DFT results

At the HSE06 on r2SCAN geometries level, an Co atom inserted into amorphous TeO$_{2}$ (charge 0 e, most stable site in each amorphous cell, cell-averaged) (remark: not checked against measurements; a learned potential made the glass) shows a solution energy referenced to the isolated Co atom of -4.12 eV.